Simulation summary

Calculations on gaseous W(iPr)Cl5 with PBE0-D3(BJ) yield a W-C bond length (central atom to ligand) of 2.178 Å, a shortest W-Cl bond length (center to ligand) of 2.269 Å, a longest center-to-ligand W-Cl distance of 2.347 Å, a partial charge on the central W from IAO population analysis of 1.35 e and a QTAIM charge on the central W of 2.43 e.